Computed values

Within HSE06, a pair made of F substituting for O and W substituting for Hf in ordered Hf0.5Zr0.5O2 (Pc, #7) (polar orthorhombic phase, Hf and Zr in alternate (001) planes, charge -1, spin 1, on the O site with 2 Hf and 1 Zr at a mean 2.11 Å, about C1 symmetry, nucleus: Hf with 7 O at 2.06 to 2.21 Å, 3.18 Å from the atom with the most spin) (remark: hardly checked against measurements for such a metal; the isotropic part lacks core polarization) is found to have a principal ¹⁷⁷Hf hyperfine value (smallest in size) of 1.18 MHz, a principal ¹⁷⁷Hf hyperfine value (middle in size) of 1.58 MHz and a principal ¹⁷⁷Hf hyperfine value (largest in size) of 2.98 MHz. Within HSE06, a pair made of La substituting for Hf and Sc substituting for Hf in m-HfO2 (charge -1, spin 1/2, about C1 symmetry, nucleus: Hf with 7 O at 2.01 to 2.32 Å, 2.07 Å from the atom with the most spin) (remark: this charge is never the stable one; the isotropic part lacks core polarization) is found to have a principal ¹⁷⁷Hf hyperfine value (smallest in size) of -22.5 MHz, a principal ¹⁷⁷Hf hyperfine value (middle in size) of -23.6 MHz and a principal ¹⁷⁷Hf hyperfine value (largest in size) of -25.5 MHz.